Computed values

Calculations on an unsupported (-111) nanosheet comprising 5 cationic layers of m-HfO2 (P21/c) (adsorbate density 3 H2O/44 Å² on each face) with r²SCAN+rVV10 (remark: not checked against measurements; sensitive to the arrangement of H; the k-mesh can miss a band edge) yield an electron affinity (from the bulk band edge, mean of both faces) of 1.53 eV.
With HSE06 on r²SCAN+rVV10 geometries, we obtain for a freestanding (010)-oriented nonpolar Pbcn Hf0.5Zr0.5O2 thin film with a thickness of 5 cation layers (indexed with a = 4.9 Å, b = 5.7 Å, c = 5.2 Å, alternating Hf/Zr layers, no adsorbates) (remark: not checked against measurements; the k-mesh can miss a band edge) an electron affinity (from the bulk band edge, face with the higher vacuum level) of 2.40 eV and an electron affinity (from the bulk band edge, face with the lower vacuum level) of 2.17 eV.